Calculated properties

[evGW0@r2SCAN] GaNbO4 (P2_12_12, No. 18), in the AlNbO4 lattice: computed smallest direct gap = 4.050 eV
[vdW-DF-cx] Ba3Sr3P3ICl2 (Cm), -1.2% biaxial strain in the (001) plane: computed smallest direct gap = 1.644 eV